{"compound": "LaI2", "space_group": "I4/mmm", "system": "r2SCAN structure", "method": "LAK + Boltzmann transport with a constant mean free path", "remark": "not checked against measurements; without dispersion, so weakly bound layers or chains may lie too far apart", "three-axis-averaged transverse orbital Δρ/ρ(0) at Bℓ = 100 T nm (ℓ the mean free path) [%]": 0.27, "three-axis-averaged transverse orbital Δρ/ρ(0) at Bℓ = 1000 T nm (ℓ the mean free path) [%]": 17, "longitudinal orbital MR (three-axis average, field × mean free path = 100 T nm) [%]": 0.28, "longitudinal orbital MR (three-axis average, field × mean free path = 1000 T nm) [%]": 16}
{"compound": "interstitial Ti inside the layer in free-standing monolayer 2H-WS2", "method": "HSE06", "remark": "the same atoms are lower as another defect; such sites, shapes and spins missed their lab check", "net spin magnetic moment (q = -1) [Bohr magnetons]": 1, "shortest Ti–S interatomic distance at charge -1 [Å]": 2.27, "Bader partial charge on the Ti atom, cell charge -1 [e]": 1.48, "net spin magnetic moment (q = -2) [Bohr magnetons]": 0.0, "shortest Ti–W interatomic distance at charge -2 [Å]": 2.25, "Bader partial charge on the Ti atom, cell charge -2 [e]": 1.42}
{"compound": "Σ11 (110) twist grain boundary in fcc Al", "method": "r²SCAN", "shortest Al-Al contact [Å]": 2.61}
{"compound": "hydroxylated hexagonal La2O3(0001) (10.0 OH/nm²)", "system": "C atom (in C9H17N2Zr; bonded to H, 2 C and Zr; one of 5 alike) of the adsorbed product of the step O-H* + ZrCp(NMe2)3 → O-Zr(C5H5)(NMe2)2* + HNMe2, coverage 0.83 per nm²", "method": "HSE06 ΔSCF on r2SCAN+rVV10 geometries", "remark": "its lab check passed, but had no case like this; one of several forms of this termination; the surface is metastable, as it has a lower form; the product may have lower forms; a little less sure, as it converged slowly", "C 1s core ionization energy (relative to the vacuum level of the surface with no adsorbate, calibrated using one experimental peak) [eV]": 288.53}
{"compound": "surface reaction Al(CH3CH(CH2)CH3)F2(ads) → AlF2(ads) + CH3CH(CH2)CH3(ads) on CoAl(110), Al/Co-terminated", "method": "RPBE//rev-vdW-DF2", "remark": "this method puts whole depositions too far uphill", "reaction energy E_rxn, non-interacting separate adsorbates [eV]": -0.10}
{"compound": "layered hexagonal (held flat) AlN with Mg on 12.5% of the cation sites and Si on 12.5% of the cation sites", "system": "stress-free, one quasi-random Al36Mg6Si6N48 cell", "method": "HSE06 on r2SCAN+rVV10 geometries", "remark": "not checked against measurements", "relative energy (wurtzite phase = 0) [meV per formula unit]": 219.0}
{"compound": "HfZrO4", "space_group": "Pc", "system": "Pt on Hf's site, net spin 1 μB at charge -1 and 0 μB at charge -2, in a metastable form at charge -1", "method": "r²SCAN", "configuration-coordinate difference ΔQ between the q = -1 and q = -2 equilibrium geometries [amu^½ Å]": 2.80, "ΔR_max between charge states -1 and -2 [Å]": 0.41}
{"compound": "0.25 ML O(hcp)/Ru(0001)-(2×2)", "system": "surface Ru atom (bonded to 9 Ru, and to Cl of the adsorbate; 1.2 Å below the adsorbate-free surface's top heavy atom; one of 2 alike) beside reacted SiH2Cl2 (split into ClHSi (on O and Ru), H (on Ru) and Cl (on Ru)), coverage 0.99 per nm²", "method": "r2SCAN on r2SCAN+rVV10 geometries", "remark": "other products may be lower", "ground-state QTAIM charge of Ru [e]": 0.12, "atoms-in-molecules (AIM) charge on Ru with the core vacancy present and its charge counted [e]": -0.17}
{"compound": "4H-SiC", "space_group": "P63mc", "system": "Li on C's site, on the 2a site with 4 Si neighbours at a mean 1.89 Å", "method": "HSE06", "distance between Li and its nearest neighbor C in the +3 charge state [Å]": 1.93, "lithium displacement from the lattice site in the +3 charge state [Å]": 1.70, "distance between Li and its nearest neighbor C in the +2 charge state [Å]": 1.92, "lithium displacement from the lattice site in the +2 charge state [Å]": 1.73, "distance between Li and its nearest neighbor C in the +1 charge state [Å]": 1.89, "lithium displacement from the lattice site in the +1 charge state [Å]": 1.77}
{"compound": "gas-phase dissociative electron attachment e⁻ + AlCl(NMe2)2 → Al(NMe2)2 + Cl⁻", "method": "r2SCAN-D4//ωB97X-D3(BJ)", "remark": "not checked against measurements", "thermochemical threshold at 0 K [eV]": 1.56}
{"compound": "Rh2P", "space_group": "Fm-3m", "system": "r2SCAN structure", "method": "r2SCAN+SOC + Boltzmann transport with a constant relaxation time", "remark": "the same calculation in r2SCAN missed its lab check on Hall coefficients for a constant mean free path", "ordinary low-field Hall coefficient R_H at 295 K (negative for electrons) [×10⁻¹⁰ m³/C]": 1.91}
{"compound": "O at the Ir(111)/TaN(0001) coincidence interface with Ta-terminated WC-type TaN", "system": "one solute atom per 1.02 nm², matched at 16:13 surface cells, rotated by 13.9°, TaN strained by 2.7% and 2.7%", "method": "r²SCAN", "remark": "this method missed its lab check; an idealized interface, with no sites tried inside the TaN; the host has moments that may be an artifact; the conductor would break within itself first", "free-surface minus interface segregation energy per solute atom (Rice-Wang, negative = embrittling), with the solute on the Ir fracture surface [eV]": 0.79, "solute-induced change in work of separation, with the solute on the Ir side after fracture [J/m²]": 0.12}
{"compound": "gaseous CoH(PF3)4", "system": "10 Pa in 100 Pa of N2", "method": "unimolecular rate theory on r2SCAN-D4//PBE0-D3(BJ)", "remark": "the same calculation in ωB97M-V missed its lab check on main-group rates", "log10 of the upper-bound overall first-order rate of one-step unimolecular decomposition in s⁻¹ at 100 °C": -9.8, "log10 of the upper-bound overall first-order rate of one-step unimolecular decomposition in s⁻¹ at 200 °C": -3.3, "log10 of the upper-bound overall first-order rate of one-step unimolecular decomposition in s⁻¹ at 300 °C": 0.9, "log10 of the upper-bound overall first-order rate of one-step unimolecular decomposition in s⁻¹ at 400 °C": 3.8, "temperature where the upper bound to the summed rate of one-step unimolecular decomposition pathways equals 0.01 s⁻¹ [°C]": 225}
{"compound": "P(OEt)3 adsorbed on bare Cu(111)", "system": "coverage 0.67 per nm², intact", "method": "r2SCAN+rVV10", "remark": "this method missed its lab check", "adsorption energy (negative if bound) [eV]": -2.16}
{"compound": "O-site N in amorphous In-Ga mixed oxide ([In]:[Ga] = 1:2)", "method": "r²SCAN", "remark": "a learned potential made the glass; not checked against measurements, and a related check on crystals missed; a single hole may be bound too weakly", "standard deviation over sites of the effective correlation energy U [eV]": 0.91}
{"compound": "InGaZnO4 (amorphous, quench rate = 3 K/ps)", "system": "O atom (bonded to 1 Ga and 3 Zn; 3.46 Å from the defect) at an O vacancy holding two H (charge +2; as one H on metal and a hydroxyl; the missing O was bonded to 2 In and 1 Zn; nearest metals In at 2.1 Å, Zn at 2.1 Å, In at 2.2 Å, Ga at 2.9 Å and Zn at 3.4 Å)", "method": "HSE06 on r2SCAN geometries", "remark": "such values missed their lab check; a learned potential made the glass; the sign means little, as η is near 1", "¹⁷O quadrupolar coupling constant C_Q [MHz]": -3.88}
{"compound": "aluminum arsenide", "system": "Sr_Al", "method": "r2SCAN with HSE06 band edges + a polaron self-interaction correction", "remark": "may be too deep; a charge may not be stable; this method missed its lab check", "trap level E_t − E_v (0/-1) [eV]": 0.89, "trap depth E_c − E_t (0/-1) [eV]": 1.20}
{"compound": "gaseous SiH4", "system": "10 Pa in 100 Pa of N2", "method": "unimolecular rate theory on CCSD(T)//PBE0-D3(BJ)", "remark": "the same calculation in ωB97M-V missed its lab check on main-group rates", "log10(total rate constant/s⁻¹) for single-step unimolecular thermal decomposition at 100 °C": -21.4, "log10(total rate constant/s⁻¹) for single-step unimolecular thermal decomposition at 200 °C": -14.4, "log10(total rate constant/s⁻¹) for single-step unimolecular thermal decomposition at 300 °C": -9.8, "log10(total rate constant/s⁻¹) for single-step unimolecular thermal decomposition at 400 °C": -6.6, "temperature for a total one-step unimolecular decomposition rate of 0.01 s⁻¹ [°C]": 640}
{"compound": "single F atom interacting with a free-standing graphene sheet with one C vacancy", "method": "transition-state theory on r2SCAN+rVV10", "remark": "not checked against measurements; only between two bound sites, not for getting free; rough, by a factor of ten or more; no tunnelling", "log10 k (k in s⁻¹) for crossing the sheet's penetration barrier at 25 °C, starting from the landing site": -33.4, "log10 of the prefactor for crossing the barrier through the sheet in s⁻¹ (from where it lands, 25 °C)": 12.9, "log10 k (k in s⁻¹) for crossing the sheet's penetration barrier at 400 °C, starting from the landing site": -7.6, "log10 of the prefactor for crossing the barrier through the sheet in s⁻¹ (from where it lands, 400 °C)": 12.9}
{"compound": "Al-rich antiphase boundary on (1 0 0) with displacement vector 1/2[1 -1 0] in L12 Al3Sc", "method": "r²SCAN", "excess volume per area (against the perfect crystal with as many atoms) [Å]": 0.05, "shortest Al-Al contact [Å]": 2.82, "minimum Al–Sc separation [Å]": 2.88, "shortest Sc-Sc contact [Å]": 4.09}
{"compound": "the 180° domain wall on (21-30) in wurtzite Al0.500Sc0.500N", "system": "an IDB* with a kink every 2½ cells, whose step moves those kinks, one random arrangement of 216 sites", "method": "LDA on r2SCAN+rVV10 geometries", "remark": "not checked against measurements", "areal energy density of the domain wall [mJ/m²]": 154}
{"compound": "the gas-phase reaction AlH2(OEt) → AlH2(OH) + C2H4", "method": "CCSD(T)//PBE0-D3(BJ)", "remark": "not checked against measurements", "enthalpy change of the reaction at 298 K [kJ/mol]": 46.2}
{"compound": "*SiH2 → *SiH + *H on NiSi2(111) (Si-terminated)", "method": "harmonic transition-state theory on r2SCAN+rVV10//rev-vdW-DF2", "remark": "the same calculation in rev-vdW-DF2 missed its lab check on barriers", "log₁₀ of the forward rate constant k_f (s⁻¹) at 200 °C": 9.1, "log₁₀ of the forward rate constant k_f (s⁻¹) at 300 °C": 9.8, "log₁₀ of the forward rate constant k_f (s⁻¹) at 400 °C": 10.3, "base-10 logarithm of the per-site reverse rate constant in s⁻¹ at 300 °C and unit coverages": 8.4}
{"compound": "gaseous Rh(Me-amd)(CO)2", "system": "Me-amd: N,N'-dimethylacetamidinate", "method": "ωB97X-D3(BJ)", "μ [D]": 3.68}